First-principles data

orthorhombic (Pca2_1) Hf0.5Zr0.5O2(001) ferroelectric capacitor with W(110) electrodes at zero bias, film: ordered alloy of 8 cation planes, electrodes: bcc W strained to the film, interfaces: abrupt, single domain, P reference: cubic fluorite, added O at top interface: 1/2 per outermost cation, P direction: away from top interface; r2SCAN+rVV10 (remark: not checked against measurements; includes any change in the interface's reconstruction); excess-oxygen formation energy at the initially stoichiometric interface (uncorrected, chemical potential set by O2 at 0 K) -4.18 eV per O added
a shorted capacitor of polar (Pca21) Hf0.5Zr0.5O2 (111) between Ru(0001) electrodes, 6 cation planes thick, ordered alloy, hcp Ru strained to fit the film, abrupt single-domain model, polarization counted from cubic fluorite, with 1/2 O added for each outermost cation at its top interface, polarized away from the top interface; PBEsol on r2SCAN+rVV10 geometries (remark: not checked against measurements; includes any change in the interface's reconstruction); excess-oxygen formation energy at the initially stoichiometric interface (uncorrected, chemical potential set by O2 at 0 K) -2.32 eV per O added
a shorted capacitor of polar (Pca21) Hf0.5Zr0.5O2 (001) between Mo(110) electrodes, 8 cation planes thick, ordered alloy, bcc Mo strained to fit the film, abrupt single-domain model, polarization counted from cubic fluorite, with 1 O added for each outermost cation at its top interface, polarized toward the top interface; r2SCAN+rVV10 (remark: not checked against measurements; includes any change in the interface's reconstruction); excess-oxygen formation energy at the initially stoichiometric interface (uncorrected, chemical potential set by O2 at 0 K) -4.34 eV per O added
TiN/o-Hf0.5Zr0.5O2/TiN stack in short circuit ((001)-oriented Pca2_1 film, Ti-terminated (111) electrodes), 8 cation planes thick, ordered alloy, rock-salt TiN strained to fit the film, abrupt single-domain model, polarization counted from cubic fluorite, with 1 O added for each outermost cation at its top interface, polarized away from the top interface; LDA on r2SCAN+rVV10 geometries (remark: not checked against measurements; the film became distorted at an interface; the reference film became distorted at an interface; includes any change in the interface's reconstruction); excess-oxygen formation energy at the initially stoichiometric interface (uncorrected, chemical potential set by O2 at 0 K) -5.28 eV per O added